First-principles data

gaseous PH2(CF3), name: (trifluoromethyl)phosphine by ωB97M-V//ωB97X-D3(BJ) (remark: not checked against measurements; the ion is at best metastable) -> EA_adiab -0.64 eV, vertical detachment energy (VDE) of the anion 1.22 eV
a free-standing (100) film of 8 cation layers cut from tetragonal (P42/nmc) Hf0.5Zr0.5O2, indexed on a 3.6 × 3.6 × 5.2 Å cell, Hf and Zr in alternate planes, with 1 × (O replaced by NH) on each face per 37 Å² cell by HSE06 on r²SCAN+rVV10 geometries (remark: not checked against measurements; the film left that phase as it relaxed, and what it became depends on the search; sensitive to the arrangement of H) -> vacuum-level difference ΔE_vac between the two sides (absolute value) 0.00 eV
near-interface oxygen vacancy in a-ZrO2/a-SiO2, 2.7 Å into the amorphous ZrO2 from interface 1, total charge +1, reaction: H in the O vacancy → the vacancy + H on a nearby anion by r2SCAN (remark: one path at one site in one model; not checked against measurements) -> activation energy of the forward reaction 2.82 eV
interstitial hydrogen in amorphous indium gallium zinc oxide (In:Ga:Zn = 3:2:1), S5 (174-atom structural model) by HISS (remark: a learned potential made the glass; not checked against measurements) -> +1/-1 charge-state transition level measured downward from the CBM (each charge at its preferred site, non-hydride configurations excluded at -1) -0.56 eV, EC − ε(+1/-1) with each charge state at its lowest-energy site -0.15 eV